With r²SCAN, we obtain for tin-doped ZrO2 in the polar Pca2_1 phase, Sn on 6.25% of cation sites ((001) film at +2% biaxial strain, one quasi-random Zr30Sn2O64 cell, uniform polarization reversal through the tetragonal structure) (remark: not checked against measurements; the tetragonal structure is no minimum here, so the path may pass by others) an E_reversed − E_initial (dopants fixed in place) of 2.4 meV per formula unit and a Psp (half the switching charge along c) of 37.7 μC cm⁻².
With GGA-PBEsol, we obtain for polar orthorhombic Hf0.5Zr0.5O2 (space group 29) with cation-site Zn at 3.12% and compensating O vacancies on 1.56% of the O sublattice ((001) film at 0% biaxial strain, one quasi-random Zr16Hf15ZnO63 cell, uniform polarization reversal with the polar and spacer layers swapping roles) (remark: not checked against measurements) an E_reversed − E_initial (dopants fixed in place) of 17.6 meV per formula unit and a Psp (half the switching charge along c) of 50.7 μC cm⁻².
With DFT-LDA, we obtain for polar orthorhombic (Pca21) HfO2 with La on 9.38% of the cation sites and V on 9.38% of the cation sites (stress-free, one quasi-random Hf26La3V3O64 cell, uniform polarization reversal through the tetragonal structure) (remark: not checked against measurements; the polar phase is strongly distorted) an E_reversed − E_initial (dopants fixed in place) of 19.0 meV per formula unit and a Psp (half the switching charge along c) of 41.7 μC cm⁻².
With r²SCAN, we obtain for polar orthorhombic (Pca21) ZrO2 with Zn on 3.12% of the cation sites and W on 3.12% of the cation sites (stress-free, one quasi-random Zr30ZnWO64 cell, uniform polarization reversal with the polar and spacer layers swapping roles) (remark: not checked against measurements) an E_reversed − E_initial (dopants fixed in place) of -1.3 meV per formula unit and a Psp (half the switching charge along c) of 49.7 μC cm⁻².
Calculations on antimony-doped wurtzite GaN (16.7% of cation sites) (stress-free, one quasi-random Ga40Sb8N48 cell, uniform polarization reversal through the layered hexagonal structure) with r2SCAN+rVV10 (remark: not checked against measurements; an electronic state is unsure; a structure has almost no gap, so the k-mesh may be too coarse) yield an E_reversed − E_initial (dopants fixed in place) of 10.2 meV per formula unit.
With GGA-PBEsol, we obtain for polar orthorhombic (Pca21) Hf0.5Zr0.5O2 with uncompensated vacancies on 1.56% of the O sites ((111) film at +2% biaxial strain, one quasi-random Hf16Zr16O63 cell, uniform polarization reversal with the polar and spacer layers swapping roles) (remark: not checked against measurements) an E_reversed − E_initial (dopants fixed in place) of 3.3 meV per formula unit and a Psp (half the switching charge along c) of 49.7 μC cm⁻².